Calculated properties

Compound  Symmetry  Case  Method  Remark  Highest Γ-point phonon frequency [cm⁻¹]
HfWSi  P3m1  -  r2SCAN  without LO-TO splitting  435
RuNi  P4/mmm  shear strain of +3% between the [001] and [100] directions  PET-OMAD-S (machine-learned potential)  without LO-TO splitting  260